First-principles data

At the WC level, Ag₅CuSn₂ in Pmm2 (-1.2% [100] uniaxial strain) shows a density of states within about 0.2 eV of the Fermi level of 0.289 states/eV per atom.
According to PBEsol, cubic NbO₃Sr (under an applied pressure of 5 GPa) (remark: doubtful) has a density of states within about 0.2 eV of the Fermi level of 0.228 states/eV per atom.